First-principles data

1. wurtzite GaN (P63mc), Be on Ga's site next to Fe on Ga's site, charge 0, spin 3, about C1 symmetry, nucleus: Ga with 4 N at 1.94 to 1.96 Å, 3.22 Å from the atom with the most spin: HSE06 (remark: a state with opposed spins is lower; not HSE06's ground state; the isotropic part lacks core polarization) principal value of A(⁶⁹Ga) closest to zero 4.66 MHz, intermediate-magnitude principal value of the ⁶⁹Ga hyperfine tensor 5.30 MHz, ⁶⁹Ga A-tensor eigenvalue of largest magnitude 7.44 MHz
2. β-Ga$_{2}$O$_{3}$, rhenium-on-gallium substitution (Re$_\text{Ga}$), charge +1, spin 3/2, on the Ga site with 6 O at a mean 2.00 Å, about Cs symmetry, nucleus: Ga with 4 O at 1.82 to 1.85 Å, 3.39 Å from the atom with the most spin, mean of 2 alike: HSE06 (remark: the isotropic part lacks core polarization) principal value of A(⁶⁹Ga) closest to zero 14.2 MHz, intermediate-magnitude principal value of the ⁶⁹Ga hyperfine tensor 14.4 MHz, ⁶⁹Ga A-tensor eigenvalue of largest magnitude 17.8 MHz
3. zinc-blende GaAs (F-43m), selenium–vacancy complex (Se$_\text{As}$–Va$_\text{Ga}$), charge -1, spin 1/2, about Cs symmetry, nucleus: Ga with 4 As at 2.43 to 2.47 Å, 2.43 Å from the atom with the most spin, mean of 2 alike: HSE06 (remark: probably depends on the cell's size; the isotropic part lacks core polarization) principal value of A(⁶⁹Ga) closest to zero -31.3 MHz, intermediate-magnitude principal value of the ⁶⁹Ga hyperfine tensor -36.1 MHz, ⁶⁹Ga A-tensor eigenvalue of largest magnitude -38.1 MHz